First-principles data

According to DFT-HSE06, wurtzite AlN containing 41.7 at.% lutetium relative to total cations (0 GPa, Al<sub>28</sub>Lu<sub>20</sub>N<sub>48</sub> quasirandom supercell, single configuration) has a static permittivity perpendicular to c (at fixed strain) of 9.52 and a static permittivity along c (at fixed strain) of 12.56.
According to DFT (LDA), wurtzite GaN containing 16.7 at.% scandium relative to total cations ((0001) film, biaxial strain ε = +2%, one quasi-random cation arrangement in a Ga<sub>40</sub>Sc<sub>8</sub>N<sub>48</sub> cell) (remark: not checked against measurements) has a static permittivity perpendicular to c (at fixed strain) of 10.89 and a static permittivity along c (at fixed strain) of 12.81.
At the DFT-r2SCAN level, wurtzite-structure GaN containing 12.5 at.% lithium and 25 at.% hafnium relative to total cations (0 GPa, Ga<sub>30</sub>Hf<sub>12</sub>Li<sub>6</sub>N<sub>48</sub> quasirandom supercell, single configuration) (remark: not checked against measurements) shows a static permittivity perpendicular to c (at fixed strain) of 10.64 and a static permittivity along c (at fixed strain) of 16.20.
At the DFT-r2SCAN level, wurtzite Ga<sub>0.75</sub>Sc<sub>0.25</sub>N containing 8.33 at.% boron relative to total cations (0 GPa, Ga<sub>32</sub>Sc<sub>12</sub>B<sub>4</sub>N<sub>48</sub> quasirandom supercell, single configuration) (remark: not checked against measurements) shows a static permittivity perpendicular to c (at fixed strain) of 11.12 and a static permittivity along c (at fixed strain) of 12.76.
According to r2SCAN+rVV10, wurtzite AlN with Zr on 18.8% of the cation sites and compensating vacancies on 6.25% of the cation sites (stress-free, one quasi-random Al36Zr9N48 cell) has a static permittivity perpendicular to c (at fixed strain) of 9.62 and a static permittivity along c (at fixed strain) of 15.90.
According to DFT-r2SCAN, wurtzite-structure AlN containing 16.7 at.% zinc and 16.7 at.% hafnium relative to total cations ((0001) film, biaxial strain ε = -2%, one quasi-random cation arrangement in an Al<sub>32</sub>Zn<sub>8</sub>Hf<sub>8</sub>N<sub>48</sub> cell) (remark: not checked against measurements) has a static permittivity perpendicular to c (at fixed strain) of 9.29 and a static permittivity along c (at fixed strain) of 11.99.
According to DFT-PBEsol, wurtzite AlN with Er on 25% of the cation sites (stress-free, one quasi-random Al36Er12N48 cell) has a static permittivity perpendicular to c (at fixed strain) of 9.92 and a static permittivity along c (at fixed strain) of 12.68.
According to DFT-PBEsol, wurtzite-phase AlN in which 4.17% vacancies on the cation sublattice are compensated by 4.17% vacancies on the nitrogen sublattice (fully relaxed Al<sub>46</sub>N<sub>46</sub> supercell) has a static permittivity perpendicular to c (at fixed strain) of 8.13 and a static permittivity along c (at fixed strain) of 10.54.